Simulation summary

Calculations on AlMn3 in Fm-3m, cubic with DFT-r2SCAN yield a wavelength (dip in reflectance) of 540 nm and a reflectance (dip in reflectance) of 34 %.
With DFT-r2SCAN, we obtain for Ge2LaPd5Sr in P4/mmm, tetragonal a wavelength (dip in reflectance) of 460 nm and a reflectance (dip in reflectance) of 41 %.